{"compound": "WO3", "space_group": "I23", "method": "r2SCAN+U", "formation energy [eV per atom]": -2.2, "experiment": "WO3 (monoclinic, P21/c): formation enthalpy = -842.7 kJ/mol (298 K)"}
{"compound": "Nd3CuO6", "space_group": "P2/m", "method": "HSE06", "remark": "4f levels left out", "theoretical band gap [eV]": 2.3}
{"compound": "AlAsO4", "space_group": "P2/c", "system": "(010) surface", "method": "r2SCAN+rVV10", "ionisation energy [eV]": 8.6}
{"compound": "VW5Ir2Pt4", "space_group": "I-4m2", "method": "r2SCAN", "ρ_calc [g/cm3]": 19.83, "cohesive energy (E_coh) [eV per atom]": 7.07, "electronic density of states at the Fermi level N(EF) [per eV per atom]": 0.551}
{"compound": "Fe3RuPd12", "space_group": "P4/mmm", "method": "r2SCAN", "ρ_calc [g/cm3]": 11.03, "decomposition energy ΔEd (compound minus competing phases) [meV atom⁻¹]": 58, "cohesive energy (E_coh) [eV per atom]": 4.42, "electronic density of states at the Fermi level N(EF) [per eV per atom]": 0.49}
{"compound": "BaAuBi", "space_group": "P63/mmc", "method": "r2SCAN+rVV10", "ρ_calc [g/cm3]": 9.33, "decomposition energy ΔEd (compound minus competing phases) [meV atom⁻¹]": -93, "cohesive energy (E_coh) [eV per atom]": 3.78, "electronic density of states at the Fermi level N(EF) [per eV per atom]": 0.04}
{"compound": "K2MgAuAs", "space_group": "P63/mmc", "method": "r2SCAN", "volume [Å3/atom]": 32}
{"compound": "Hf2C", "space_group": "P42/mnm", "system": "(310) surface", "method": "r2SCAN", "surface energy σ [J m⁻²]": 2.3}
{"compound": "ErNb4Se8", "space_group": "P63/mmc", "method": "r2SCAN+rVV10", "remark": "4f moments left out; the magnetic order is undecided", "total magnetic moment per atom [Bohr magnetons per atom]": 0.0}
{"compound": "NaSc6HfTa2C6F6", "space_group": "C2/m", "method": "r2SCAN", "ρ_calc [g/cm3]": 5.81, "decomposition energy ΔEd (compound minus competing phases) [meV atom⁻¹]": -38, "cohesive energy (E_coh) [eV per atom]": 6.62, "electronic density of states at the Fermi level N(EF) [per eV per atom]": 0.13}
{"compound": "Sr4Ag2O5", "space_group": "C2/m", "method": "HSE06", "formation energy [eV per atom]": -2.0}
{"compound": "Li2MgSiS4", "space_group": "Pnma", "method": "HSE06", "total magnetic moment per atom [Bohr magnetons per atom]": 0.0}